Computed values

DFT-HSE06 run on monoclinic In₄AlGaSb₆ (Pm) (remark: doubtful: it includes the strain energy of another functional's geometry) finished: mixing energy relative to In₂GaSb₃ and In₂AlSb₃ in the Pm structure = 0.026 meV/atom